r2SCAN+rVV10 gives a surface Al atom (bonded to 5 Al, and to Cl and Mo of the adsorbate; 1.4 Å above the adsorbate-free surface's top heavy atom; one of 3 alike) beside the adsorbed product of the step MoCl4* → MoCl3* + Cl* (earlier: MoCl5 dissociates at its bond to Cl) on uncovered (111) face of aluminum (at a coverage of 0.91/nm²) (remark: the product may have lower forms) a smallest bond length d(Al–Al) of 2.63 angstrom, an Al-Al bond length (max) of 2.99 angstrom, a surface–adsorbate Al–Cl bond length of 2.19 angstrom and a surface–adsorbate Al–Mo bond length of 2.70 angstrom.